We ran HSE06 on r²SCAN+rVV10 geometries on layered hexagonal phase of AlN containing calcium at 4.17% and zirconium at 4.17% of the cation sites, constrained to stay flat (stress-free, one quasi-random Al44Ca2Zr2N48 cell) (remark: this method missed its lab check) and found that its calculated bandgap (counting any defect levels) is 3.69 eV.

We ran PBEsol on TiO₂ with a rutile-type crystal structure ((100) film at -0.5% biaxial strain, space group Pnnm) (remark: not checked against measurements; its symmetry isn't settled) and found that its calculated bandgap is 1.88 eV.

We ran HSE06 on r²SCAN+rVV10 geometries on B-doped wurtzite AlN with B on 8.33% of cation sites (stress-free, one quasi-random Al44B4N48 cell, lowest unconstrained path found for polarization reversal in 48 formula units) and found that its calculated bandgap (at the transition state) is 5.22 eV.

When lithium and niobium co-doped zinc blende GaN, 8.33 at.% Li and 8.33 at.% Nb on the cation sublattice (stress-free, one quasi-random Ga40Li4Nb4N48 cell) is calculated with PBEsol (remark: the same calculation in HSE06 missed its lab check), the calculated bandgap (counting any defect levels) is 0.71 eV.

When wz-Al₀.₈₃Sc₀.₁₇N with O impurities on 6.25% of anion lattice sites, compensated by vacancies on 2.08% of cation lattice sites (stress-free, one quasi-random Al39Sc8N45O3 cell) is calculated with PBEsol (remark: the same calculation in HSE06 missed its lab check), the calculated bandgap (counting any defect levels) is 3.53 eV.

When cubic rocksalt (B1) Al₀.₆₇Sc₀.₃₃N doped with hafnium on 18.8% of the cation sites, charge-balanced by vacancies on 6.25% of the cation sites (stress-free, one quasi-random Al20Sc16Hf9N48 cell) is calculated with r²SCAN+rVV10 (remark: the same calculation in HSE06 missed its lab check), the calculated bandgap (counting any defect levels) is 0.79 eV.

We ran HSE06 on tetragonal (P42/nmc) Hf0.5Zr0.5O2 with Si on 3.12% of the cation sites (stress-free, one quasi-random Zr16Hf15SiO64 cell) (remark: not checked against measurements; the tetragonal cell is distorted, and is tetragonal only on average) and found that its calculated bandgap (counting any defect levels) is 5.80 eV.

When Sc-doped wurtzite AlN with Sc on 41.7% of cation sites (stress-free, one quasi-random Al28Sc20N48 cell, lowest unconstrained path found for polarization reversal in 48 formula units) is calculated with HSE06 on r²SCAN+rVV10 geometries, the calculated bandgap (at the transition state) is 2.58 eV.